Task: estimate the r2SCAN result for a neutral La interstitial in La2Au4InGa3 in P-4m2 (30-atom cell).
Answer: electronic DOS in a window of about ±0.4 eV centered on the Fermi energy 0.441 states/eV per atom

Q: What does HSE06 give for BaSr3Mg2S4Br4 in Amm2 (remark: doubtful: the cell and its end members may not have kept one structure)?
A: The energy relative to the composition-weighted average of Ba2MgS2Br2 and Sr2MgS2Br2 in their I4/mmm forms is 1.948 meV/atom.

Q: What does HISS give for tetragonal VWSn in I4/mmm, No. 139?
A: The electronic DOS in a window of about ±0.2 eV centered on the Fermi energy is 0.551 states/eV per atom.

Q: What does PBEsol give for the (100) surface of orthorhombic Ba4BiI5 in Immm, No. 71 (film 10.3 angstroms in thickness)?
A: The electron affinity (EA) is 2.36 eV.

Q: What does PBEsol give for Ba3SrIr2O8 in Amm2?
A: The electronic DOS in a window of about ±0.4 eV centered on the Fermi energy is 0.464 states/eV per atom.

Task: estimate the HSEsol result for monoclinic HfZrTiPd2Ni2As4 in Pm, No. 6 (remark: doubtful: it includes the strain energy of another functional's geometry).
Answer: energy relative to the composition-weighted average of Zr2TiPd2Ni2As4 and Hf2TiPd2Ni2As4 in their Pm forms -0.192 meV/atom

Task: estimate the MACE-MPA-0 (machine-learned potential) result for a neutral vacancy on the oxygen sublattice (V(O)) (6-fold site) in cubic Ba6HfO8 in Fm-3m, No. 225 (30-atom cell, μ_i = μ_i(pure element)).
Answer: E_form 5.65 eV

Task: estimate the PBEsol result for a slab model of the (110) surface of tin (thickness ~8 Å, Bi replacing the outermost Sn atoms).
Answer: work function Φ 4.04 eV

Q: What does SG4 give for Ga substituting for Zn in MgNi4Zn in F-43m (1 in 4)?
A: The electronic DOS in a window of about ±0.4 eV centered on the Fermi energy is 0.962 states/eV per atom.

Task: estimate the HSE06 result for a neutral Mo vacancy in Ti2MoAl5 in P4/mmm (32-atom cell, from the pure elements) (remark: doubtful: it includes the strain energy of another functional's geometry).
Answer: E_form 0.68 eV

Q: What does MS1 give for a nitrogen-for-boron substitution (N(B)) (3-fold site) in orthorhombic MgCrFe2B4 in Pmmm, No. 47 (1 out of 16) (remark: doubtful: it includes the strain energy of another functional's geometry)?
A: The ΔE_sub is 3.73 eV.

Q: What does r2SCAN give for a lead-for-aluminum substitution (Pb(Al)) (site 1 of 3) in rhombohedral Mg5Al9 in R-3m, No. 166 (1 out of 36)?
A: The ΔE_sub is 0.73 eV.

Task: estimate the PET-OMAD-S (machine-learned potential) result for Na substituting for Ca (next to 8 In, 3 Pt and 2 Sn) in Ca2Pt2In3Sn in Cm (1 in 8).
Answer: ΔE_sub 1.25 eV

Task: estimate the HSE06 result for a neutral hydrogen interstitial defect (H(i)) in orthorhombic Y5SbBi4 in Immm, No. 71 (30-atom cell, μ_i = μ_i(pure element)) (remark: doubtful: it includes the strain energy of another functional's geometry).
Answer: E_form 1.09 eV

Task: estimate the HISS result for the (010) surface of monoclinic ScGaN2 in Cm, No. 8 (film 8.4 angstroms in thickness).
Answer: electron affinity (EA) 1.91 eV

Q: What does OFR2 give for tetragonal Nb2RhCo in P4/mmm, No. 123?
A: The electronic DOS in a window of about ±0.2 eV centered on the Fermi energy is 0.937 states/eV per atom.

Q: What does SG4 give for the (10-10) surface of hexagonal MgIn2 in P-62m, No. 189 (film 9.7 angstroms in thickness) (remark: doubtful)?
A: The electronic DOS in a window of about ±0.2 eV centered on the Fermi energy is 0.565 states/eV per atom.

Q: What does PET-OMat-S (machine-learned potential) give for tetragonal Zr3NbPd2 in P4/mmm, No. 123?
A: The Voigt–Reuss–Hill shear modulus is 30.30 GPa, the Young's modulus E in the Hill approximation is 84.13 GPa, the C11 is 149.6 GPa, the C12 is 127.5 GPa, the C13 is 106.3 GPa and the C33 is 151.9 GPa.

Task: estimate the PBEsol result for trigonal BaCa2Br6 in P-31m, No. 162.
Answer: B_0 21 GPa

Task: estimate the r2SCAN result for a neutral zirconium interstitial (Zr(i)) in tetragonal Zr4ZnGa in I422, No. 97 (24-atom cell, μ_i = μ_i(pure element)).
Answer: E_form 3.89 eV

Task: estimate the mBEEF result for the (010) surface of InAl3P4 in Cm (9.8 Å film) (remark: doubtful: it includes the strain energy of another functional's geometry).
Answer: γ_surf 0.78 J/m^2

Task: estimate the PBEsol result for the (11-20) surface of BaPd2Ge in P63/mmc (4.4 Å film).
Answer: γ_surf 0.88 J/m^2

Q: What does r2SCAN give for the (001) surface of tetragonal Ba2HfO4 in I4/mmm, No. 139 (film 13.3 angstroms in thickness) (remark: doubtful: the cell, or its vacuum, may be too small for this result)?
A: The electron affinity (EA) is 0.58 eV.

Q: What does r2SCAN give for hexagonal CaPd2Ga3 in P6/mmm, No. 191?
A: The a is 5.387 Å and the cell length c is 4.220 Å.

Q: What does r2SCAN give for orthorhombic Ti3Ni5 in Amm2, No. 38?
A: The electronic DOS in a window of about ±0.4 eV centered on the Fermi energy is 0.826 states/eV per atom.

Task: estimate the BEEF-vdW result for the (0001) surface of La2Pt6Zn in P-3m1 (12.1 Å film) (remark: doubtful).
Answer: work function Φ 5.02 eV

Q: What does HSE06 give for orthorhombic TlCdSb in Pnma, No. 62 (remark: doubtful)?
A: The theoretical direct gap E_g,dir is 0.577 eV.

Task: estimate the HISS result for YTaGe in I4/mmm.
Answer: electronic DOS in a window of about ±0.4 eV centered on the Fermi energy 0.617 states/eV per atom

Q: What does HSE06 give for a neutral vacancy on the tin sublattice (V(Sn)) (site 3 of 3) in tetragonal La2Ag3CuSn4 in P-4m2, No. 115 (30-atom supercell)?
A: The electronic DOS in a window of about ±0.4 eV centered on the Fermi energy is 0.341 states/eV per atom.

Task: estimate the LDA result for the (11-20) surface of trigonal SrYPt2P2 in P-3m1, No. 164 (film 4.1 angstroms in thickness).
Answer: electronic DOS in a window of about ±0.2 eV centered on the Fermi energy 0.431 states/eV per atom

Q: What does vdW-DF-cx give for MoRu in C2?
A: The electronic DOS in a window of about ±0.2 eV centered on the Fermi energy is 0.974 states/eV per atom.

Q: What does HSE06 give for a zinc-for-silver substitution (Zn(Ag)) in hexagonal Au5Ag in P-6m2, No. 187 (1 out of 4)?
A: The electronic DOS in a window of about ±0.4 eV centered on the Fermi energy is 0.256 states/eV per atom.